Simulation summary

The band of the Si-O stretch of O bonded to Hf and Si (the lower in wavenumber of 2 such; one mode per cell) at the reacting site after the step O-H* + O-Hf(OH)3* → (O)2Hf(OH)2* + H2O (earlier: HfCl4 binds at O-H and loses Cl as HCl, then H2O replaces the grafted group's Cl with OH, releasing HCl (three times)) on amorphous SiO2 surface with 4.1 OH groups per nm² (1.5 nm² cell) was studied in r²SCAN+rVV10 (remark: such values missed their lab check in r2SCAN+rVV10; one small patch, and a learned potential made the glass; the product may have lower forms), where its harmonic frequency ω equals 987 cm^-1 and its harmonic wavenumber ν̃ of the deuterated analogue (D instead of H) equals 988 cm^-1.
The band of the symmetric As-H stretch of AsH2 bonded to Si (one mode per cell) at the reacting site after the step AsH3(g) → AsH2* + H* (at an adatom and the nearest rest atom (bare Si and bare Si)) on bare Si(111)-2×2 with adatoms (1.5 nm² cell) was studied in rev-vdW-DF2 (remark: the product may have lower forms), where its harmonic frequency ω equals 2071 cm^-1.
The band of the in-plane vibration of H bonded to three Mo (mixed with the up-and-down vibration of H bonded to three Mo; the higher in wavenumber of 2 such; one mode per cell) at the reacting site after the step NH3 → NH2* + H* (NH3 dissociates at a bond to H) on Mo(110), with half a layer of O in threefold hollows (2×1) (1.1 nm² cell) was studied in PBEsol (remark: such values missed their lab check in r2SCAN+rVV10; the product may have lower forms), where its harmonic frequency ω equals 837 cm^-1.
Within r²SCAN+rVV10, a loss peak (mostly the O-H stretch of OH bonded to Hf) in the infrared difference spectrum (after less before, reacting groups only, field normal to the surface, 20 cm-1 line width) of the step O-H* + O-Hf(OH)3* → (O)2Hf(OH)2* + H2O (earlier: HfCl4 binds at O-H and loses Cl as HCl, then H2O replaces the grafted group's Cl with OH, releasing HCl (three times)) on hydroxylated (-111) surface of monoclinic HfO2 with 2.3 terminal OH/nm² and 2.3 bridging OH/nm² (1.3 nm² cell) (remark: such values missed their lab check in r2SCAN+rVV10; the product may have lower forms) is found to have a harmonic frequency ω of 3948 cm^-1.
Within PBEsol, the band of the antisymmetric C-H stretch of CH3 bonded to Si (the lower in wavenumber of 2 such; one mode per cell) at the reacting site after the step SiMe3(NMe2) → SiMe3* + NMe2* on bare beta-Si3N4 (0001) (1.5 nm² cell) (remark: such values missed their lab check in r2SCAN+rVV10; the product may have lower forms) is found to have a harmonic frequency ω of 3023 cm^-1.
Within HSE06, the point defect Al_Ge in germanium-I (at the measured lattice, charge -1, Td symmetry, local vibrational mode: the only one, 3-fold degenerate) is found to have a harmonic vibrational frequency (64-site supercell, single k-point) of 386 cm^-1.
Within rev-vdW-DF2, the band of the scissor of SiH2 bonded to two O (one mode per cell) at the reacting site after the step O-H* + O-SiH3* → (O)2SiH2* + H2 (earlier: SiH3(NiPr2) binds at O-H and loses NiPr2 as HNiPr2) on amorphous InGaZnO4 surface with 6.9 OH groups per nm² (1.2 nm² cell) (remark: such values missed their lab check in r2SCAN+rVV10; one small patch, and a learned potential made the glass; the product may have lower forms) is found to have a harmonic frequency ω of 961 cm^-1.
Within HSE06 at r²SCAN's lattice, a C-on-Si antisite defect neighboring a vanadium atom occupying a Si lattice site in 4H-carborundum (space group No. 186) (4H polytype, charge 0, C1 symmetry, local vibrational mode: the highest of 6, mostly of atoms other than the defect's C, in a phonon gap) (remark: its lab check passed, but had no case like this) is found to have a harmonic vibrational frequency (96-site supercell, single k-point) of 733 cm^-1.